DFT (r2SCAN) gives a (10-10) film of Hf6AgSb2 (about 13 Å thick (on the ordered crystal's own axes), with Ti for the outermost Hf) a magnetic moment per atom of 0.26 Bohr magnetons per atom.
hybrid DFT (HSE06) gives the (10-10) surface of AuSn2Sb (R-3m) (6.1 Å film) an average DOS within approximately ±0.2 eV of the Fermi level of 0.303 states/eV per atom.
vdW-DF-C09 predicts that a neutral Ge vacancy in LaNiGe (P4/nmm) (24-atom cell, from the pure elements) (remark: doubtful: it includes the strain energy of another functional's geometry) has a ΔE_f of 3.18 eV.
hybrid DFT (HSE06) predicts that MgHgTe2 (I-42d) has a theoretical E_g (direct) of 1.571 eV and a directionally averaged hole effective mass (harmonic mean) of 0.267 mₑ.
DFT (r2SCAN) predicts that BaAu8Cu4 (C2/m) (remark: doubtful) has an average DOS within approximately ±0.4 eV of the Fermi level of 0.242 states/eV per atom.
DFT-PBEsol gives the (100) surface of FeIr2 (C2/m) (14.0 Å film) (remark: not the ground state) a magnetic moment per atom of 0.75 Bohr magnetons per atom.
TASK predicts that V substituting for Cd in chalcopyrite CdGeP2 (I-42d) (25% V) has a theoretical occupied-unoccupied gap of 0.000 eV.
DFT-PBEsol predicts that the (001) surface plane of V5Ru2 (C2/m) (13.1 Å film) has a vacuum work function of 3.90 eV.
DFT-PBEsol predicts that the (11-20) surface of CrN (P63/mmc) (5.3 Å film) has a ⟨d_NN⟩ of 1.884 Å, a z_max − z_min of the slab's atomic positions of 4.027 Å and a separation of the closest pair of atoms of 1.860 Å.
hybrid DFT (HSE06) gives the (010) surface plane of SrCuBiSe3 (P2_1/m) (8.2 Å film) a theoretical E_g (direct) of 1.920 eV.
hybrid DFT (HSE06) predicts that the (110) surface plane of MgAgP (F-43m) (6.4 Å film) has an E_surf of 0.75 J m⁻².
DFT (r2SCAN) predicts that Pt4Au8GaSn11 (C2) has an average DOS within approximately ±0.4 eV of the Fermi level of 0.362 states/eV per atom.
DFT-PBEsol predicts that the (100) surface plane of LaPdZnGa2 (I-4m2) (6.5 Å film) has an average DOS within approximately ±0.2 eV of the Fermi level of 0.677 states/eV per atom.
hybrid DFT (HSE06) predicts that the (110) surface of Ca2BiAs (P4/mmm) (5.0 Å film) has a theoretical band gap of 0.00 eV.
vdW-DF-cx predicts that Sc4TeSe (Cmcm) has a theoretical band gap of 0.00 eV.
PBEsol+DMFT gives gold incorporated on the silicon sublattice (AuSi) in L21 MnCo2Si (25% Au) a highest long-lived on-site d-electron moment in the paramagnetic (PM) phase of 3.428 μB and a maximum instantaneous local moment of a d shell of 3.604 μB.
DFT (r2SCAN) gives Pt2BiSb (P-6m2) a lattice constant a of 4.283 Å and a lattice parameter c of 5.540 Å.
DFT (r2SCAN) predicts that the (010) surface plane of Ba2AgIn2 (C2/m) (5.2 Å film) has an average DOS within approximately ±0.2 eV of the Fermi level of 0.773 states/eV per atom.
DFT (r2SCAN) predicts that a (11-20) film of MgHfAs2 (about 8 Å thick (on the ordered crystal's own axes), with Bi for the outermost As) has a vacuum work function of 4.20 eV.
vdW-DF3-opt2 gives the (100) surface plane of Zr2AgAl2 (P4/mbm) (13.2 Å film) an average DOS within approximately ±0.2 eV of the Fermi level of 0.668 states/eV per atom.
hybrid DFT (HSE06) gives a neutral phosphorus vacancy (VP) (site 2 of 2) in Zr4P3S (R-3m) (32-atom cell) an average DOS within approximately ±0.4 eV of the Fermi level of 0.424 states/eV per atom.
r²SCAN+D3(BJ) gives Po6Bi5AsSe3 (Cm) an excess enthalpy over a mechanical mixture of R-3m Po2As2Se and R-3m Po2Bi2Se of 5.354 meV atom⁻¹.
PET-OMAD-S (machine-learned potential) predicts that Y2Cu4Al3Ga (Amm2) has a heat of formation of -0.40 eV atom⁻¹.
DFT (LDA) predicts that tin incorporated on the arsenic sublattice (SnAs) in NaCdAs (Pnma) (6.25% Sn) has a theoretical occupied-unoccupied gap of 0.000 eV.
DFT (LDA) gives a neutral tin-on-selenium antisite defect (SnSe) (next to 6 Sn) in CdSn3Se4 (R-3m) (32-atom cell, from the pure elements) (remark: doubtful: it includes the strain energy of another functional's geometry) a ΔE_f of 1.77 eV.
DFT (r2SCAN) gives the (311) surface plane of alpha′-Ag3In (Pm-3m) (7.5 Å film) a theoretical band gap of 0.00 eV.
HSE12s gives the (11-20) surface plane of La2CoNiO6 (R-3) (10.9 Å film) (remark: doubtful: the run may have ended in a false, metastable or unconverged electronic or spin state) a theoretical band gap of 0.00 eV.
PET-OMat-S (machine-learned potential) predicts that Cd2ZnS3 (Cc) has a heat of formation of -0.70 eV atom⁻¹.
hybrid DFT (HSE06) predicts that a (110) film of HfIrSn (about 9 Å thick, with Pt for the outermost Ir) has a theoretical band gap of 0.00 eV.
DFT (r2SCAN) gives a neutral nitrogen vacancy (VN) (next to 3 Ca and 3 Nb) in Ca4HfNb3N8 (R-3m) (32-atom cell, from the pure elements) a ΔE_f of 3.42 eV.
DFT-PBEsol gives a neutral iridium vacancy (VIr) in IrPt7 (Fm-3m) (32-atom cell, Pt-rich) a ΔE_f of 1.26 eV.
hybrid DFT (HSE06) gives Ba6Mg6AsP5H6 (P31m) a crystallographic density D_x of 3.920 g cm⁻³, a ⟨d_NN⟩ of 2.258 Å, a lattice constant a of 7.657 Å, a lattice parameter c of 10.06 Å, a mean separation ⟨d⟩ between arsenic and its 3 closest neighbors of 2.631 Å and a mean separation ⟨d⟩ between phosphorus and its 3 closest neighbors of 2.569 Å.